Calculated properties

Compound; Space group; Theory; Remark; Formation energy referenced to the P4/mbm phases of Sc2Pd2Sn and Sc2Pd2Pb [meV atom⁻¹]
Sc4Pd4SnPb; P4/m; LDA; doubtful: it includes the strain energy of another functional's geometry; -0.473